tetragonal CuAlSe₂(101) covered by tetragonal CuInSe₂(101)
functional: r2SCAN+rVV10
work of separation: 1.22 J m⁻²
minimum interfacial distance: 2.38 Å
interfacial dipole energy: -0.187 eV

AlTaO₄ (C2/m)
functional: evGW0 from r2SCAN
smallest direct gap from eigenvalue self-consistent GW0: 7.39 eV

hexagonal NbN(101̄2)/tetragonal Ba₃In₂O₆(001), lattice match 2
functional: r2SCAN+rVV10 with HSE06 band edges
remark: this method failed a lab check: a barrier's change between two metals on one substrate
barrier height Φ_Bn: -0.582 eV
barrier height Φ_Bp: 2.70 eV

Ni(111) bonded to La-terminated La₂SiO₅(010) (X1 oxyorthosilicate structure)
functional: r2SCAN+rVV10 with HSE06 band edges
barrier height Φ_Bn: 2.45 eV

Fd-3m La2Hf2O7(110) on R-3m Sb2Te2Se(0001)
functional: r2SCAN+rVV10
work of separation: 0.273 J m⁻²
minimum interfacial distance: 3.24 Å
interfacial dipole energy: 0.0804 eV

orthorhombic FeAl₆(100)/cubic C(110)
functional: r2SCAN+rVV10 with HSE06 band edges
remark: this method failed a lab check: a barrier's change between two metals on one substrate
barrier height Φ_Bn: 4.22 eV
barrier height Φ_Bp: 1.08 eV

P63/mmc Na3P(0001) on P63/mmc BN(0001)
functional: r2SCAN+rVV10
work of separation: 0.241 J m⁻²
minimum interfacial distance: 3.04 Å
interfacial dipole energy: 0.371 eV

CuZn(110) bonded to ZnO(101̄0) (wurtzite structure)
functional: r2SCAN+rVV10 with HSE06 band edges
barrier height Φ_Bn: 0.324 eV

P63/mmc Ti2InN(10-10) on Fm-3m BaS(100)
functional: r2SCAN+rVV10
minimum interfacial distance: 2.66 Å
interfacial dipole energy: 1.04 eV

MoPt2-type VNi₂(013), spin polarisation off
functional: DFT (r2SCAN)
work function Φ: 4.84 eV

cubic RuSi(100) covered by cubic Si(111), lattice match 2
functional: r2SCAN+rVV10
work of separation: 3.16 J m⁻²
minimum interfacial distance: 2.31 Å
interfacial dipole energy: -0.176 eV

R-3m Ge4As2Te7(0001) on Fm-3m Rb2TeCl6(111)
functional: r2SCAN+rVV10
work of separation: 0.227 J m⁻²
minimum interfacial distance: 3.71 Å
interfacial dipole energy: 0.186 eV

cubic CsF(110) on a trigonal ZrSe₂(0001) substrate
functional: r2SCAN+rVV10 with HSE06 band edges
VBO (film relative to the substrate): -1.26 eV
CBO (film relative to the substrate): 5.24 eV

monoclinic Bi₂In₄S₉(001) covered by D03 Fe₃Si(110)
functional: r2SCAN+rVV10
remark: this method failed a lab check: work of separation
work of separation: 1.92 J m⁻²

vertical MgCl₂/Bi₂Te₂Se heterostructure of monolayers
functional: r2SCAN+rVV10 with HSE06 band edges
CBO (top layer relative to the bottom layer): 3.18 eV

HP3-SiS₂(310)
functional: DFT (r2SCAN)
specific surface energy: 0.69 J m⁻²

cubic InAs(110) on a spinel ZnRh₂O₄(110) substrate
functional: r2SCAN+rVV10 with HSE06 band edges
VBO (film relative to the substrate): 0.988 eV
CBO (film relative to the substrate): -1.66 eV

tetragonal Hf₅Te₄(110) covered by orthorhombic TiSi(110)
functional: r2SCAN+rVV10
work of separation: 1.30 J m⁻²
minimum interfacial distance: 2.62 Å
ΔΦ (film relative to the substrate): 0.628 eV

monoclinic ZnWO₄(010) covered by cubic RuSi(100)
functional: r2SCAN+rVV10
work of separation: 1.13 J m⁻²
minimum interfacial distance: 1.81 Å
interfacial dipole energy: 0.401 eV

a-ZrO₂–Hf₃W interface
functional: DFT (r2SCAN)
remark: a learned potential made the glass
Φ_m of the separated electrode: 3.56 eV
W_sep (unrelaxed): 4.17 J m⁻²

Y₅ZrN₆(101̄) (C2/m)
functional: DFT (r2SCAN)
specific surface energy: 1.21 J m⁻²

cubic MgRh₂O₄(110) covered by tetragonal InGaAs₂(100) [zincblende (110)]
functional: r2SCAN+rVV10
work of separation: 2.15 J m⁻²
minimum interfacial distance: 1.85 Å
interfacial dipole energy: 0.365 eV

Pmmn RuB2(001) on I4/mmm K2MgH4(001), fit 2
functional: r2SCAN+rVV10
minimum interfacial distance: 1.91 Å
interfacial dipole energy: 2.94 eV

ε-ZnO₂H₂(001) covered by chalcopyrite CuBS₂(101)
functional: r2SCAN+rVV10
work of separation: 1.00 J m⁻²
minimum interfacial distance: 1.46 Å
interfacial dipole energy: -0.0395 eV

trigonal SnS₂(0001) covered by fcc Al(111)
functional: r2SCAN+rVV10
minimum interfacial distance: 2.17 Å
interfacial dipole energy: -2.09 eV

Au(111) bonded to TiO2-terminated SrTiO₃(001) (cubic perovskite structure)
functional: r2SCAN+rVV10 with HSE06 band edges
barrier height Φ_Bn: 0.810 eV

fcc Cu(100)/cubic InP(100), lattice match 2
functional: r2SCAN+rVV10 with HSE06 band edges
remark: this method failed a lab check: a barrier's change between two metals on one substrate
barrier height Φ_Bn: 0.691 eV
barrier height Φ_Bp: 0.691 eV
experimental value: Cu on InP: Schottky barrier for electrons 0.49 eV (single crystal, (110) face, n-type, clean UHV-cleaved surface, C-V), Schottky barrier for holes 0.85 eV ((110) face, 300 K, p-type, chemically etched surface, I-V)

Yb/ZnTe(001) interface
functional: r2SCAN with HSE06 band edges
remark: this method failed a lab check: a barrier's change between two contacts on one III–V crystal; this method failed a lab check: a barrier's change between two nitrides or other such compounds on Si or Ge
barrier height Φ_Bn: 0.117 eV
barrier height Φ_Bp: 1.84 eV

P42/mnm IrO2(110) on P-6m2 WN(10-10)
functional: r2SCAN+rVV10
work of separation: 1.91 J m⁻²
minimum interfacial distance: 1.94 Å
ΔΦ (film relative to the substrate): 0.994 eV

tetragonal TaO₂(110) covered by 1T'-MoTe₂(001)
functional: r2SCAN+rVV10
work of separation: 0.463 J m⁻²
minimum interfacial distance: 2.75 Å
ΔΦ (film relative to the substrate): 1.27 eV

tetragonal Cu₂CdSiTe₄(001) covered by cubic BaMoO₃(100)
functional: r2SCAN+rVV10
remark: this method failed a lab check: work of separation
work of separation: 0.751 J m⁻²

monoclinic ZnWO₄(110) covered by monoclinic Mg₃P₂O₈(011), lattice match 2
functional: r2SCAN+rVV10
work of separation: 0.612 J m⁻²
minimum interfacial distance: 1.83 Å
interfacial dipole energy: 0.249 eV